At the PBEsol level, tetragonal Co₅Mn₄Ni in P4/mmm, no. 123 shows a c13 of 152.1 GPa, a c33 of 222.1 GPa, a c44 of 141.9 GPa, a maximum local spin moment of 2.712 Bohr magnetons and a ν_H of 0.292.

At the LDA level, a 2D sheet of 1T-SSeSn (1 layer) (remark: doubtful) shows an EA of 5.67 eV.